DFT results

AsCu$_5$ (space group P$\bar{6}$2m, #189) was studied in r²SCAN, where its plasma energy equals 6.09 eV, its root-mean-square Fermi velocity equals 7.04 ×10⁵ m/s, its interconnect figure of merit ρλ equals 10.0 ×10⁻¹⁶ Ω m², its lowest plasma frequency ω$_p$ equals 5.64 eV, its max. plasma freq. equals 6.89 eV and its ρ × λ (best axis) equals 8.69 ×10⁻¹⁶ Ω m².
Within r2SCAN+rVV10, Bi$_7$Sb$_3$ (space group R3m, #160) is found to have a plasma energy of 1.84 eV, a root-mean-square Fermi velocity of 7.36 ×10⁵ m/s, an interconnect figure of merit ρλ of 112 ×10⁻¹⁶ Ω m², a lowest plasma frequency ω$_p$ of 1.83 eV, a max. plasma freq. of 1.85 eV and a ρ × λ (best axis) of 106 ×10⁻¹⁶ Ω m².
CuHfIrMg (space group F$\bar{4}$3m, #216) was studied in r²SCAN, where its plasma energy equals 5.23 eV, its root-mean-square Fermi velocity equals 5.20 ×10⁵ m/s and its interconnect figure of merit ρλ equals 10.4 ×10⁻¹⁶ Ω m².
Within r²SCAN, Sc2V4Zn3C3 (space group C2/c) is found to have a plasma energy of 2.21 eV, a root-mean-square Fermi velocity of 2.11 ×10⁵ m/s, an interconnect figure of merit ρλ of 22.8 ×10⁻¹⁶ Ω m², a lowest plasma frequency ω$_p$ of 1.84 eV, a max. plasma freq. of 2.61 eV and a ρ × λ (best axis) of 16.9 ×10⁻¹⁶ Ω m².
Within r²SCAN, MgIn2Sn (space group P4/mmm) is found to have a plasma energy of 8.92 eV, a root-mean-square Fermi velocity of 13.2 ×10⁵ m/s, an interconnect figure of merit ρλ of 8.61 ×10⁻¹⁶ Ω m², a lowest plasma frequency ω$_p$ of 8.72 eV, a max. plasma freq. of 9.31 eV and a ρ × λ (best axis) of 8.12 ×10⁻¹⁶ Ω m².
Within r²SCAN, Mg3Ag7Zn2 (space group I4/mmm) is found to have a plasma energy of 7.97 eV, a root-mean-square Fermi velocity of 12.2 ×10⁵ m/s, an interconnect figure of merit ρλ of 9.77 ×10⁻¹⁶ Ω m², a lowest plasma frequency ω$_p$ of 7.86 eV, a max. plasma freq. of 8.02 eV and a ρ × λ (best axis) of 9.43 ×10⁻¹⁶ Ω m².
BaSSe$_2$Ti (space group P4/mmm, #123) was studied in r2SCAN+rVV10, where its plasma energy equals 1.43 eV, its root-mean-square Fermi velocity equals 2.96 ×10⁵ m/s, its interconnect figure of merit ρλ equals 78.4 ×10⁻¹⁶ Ω m², its lowest plasma frequency ω$_p$ equals 1.42 eV, its max. plasma freq. equals 1.47 eV and its ρ × λ (best axis) equals 76.8 ×10⁻¹⁶ Ω m².
La5Au (space group P4/mmm) was studied in r²SCAN, where its plasma energy equals 2.79 eV, its root-mean-square Fermi velocity equals 2.98 ×10⁵ m/s, its interconnect figure of merit ρλ equals 20.6 ×10⁻¹⁶ Ω m², its lowest plasma frequency ω$_p$ equals 1.79 eV, its max. plasma freq. equals 3.17 eV and its ρ × λ (best axis) equals 16.2 ×10⁻¹⁶ Ω m².